crystal  space group  system  theory  result
copper germanide Cu5Ge  Cmmm  -  PBEsol  compression modulus 156 GPa
sodium lithium bismuth bromide NaLi2BiBr6  R-3  under biaxial strain of +2.25% in the (0001) plane  r2SCAN  lowest q = 0 optical phonon frequency ν_opt (minus sign if imaginary) 38.12 cm-1; orientationally averaged electronic relative permittivity εr,∞ 3.487; static refractive index n(0) averaged over directions 1.867; optical anisotropy Δn (ne − no) -0.168
strontium gallium telluride SrGa2Te4  Cccm  -  PBEsol  lowest q = 0 optical phonon frequency ν_opt (minus sign if imaginary) 34.38 cm-1
titanium ruthenium iron germanide TiRuFeGe  F-43m  -  r2SCAN  formation energy from the elements -0.50 eV atom⁻¹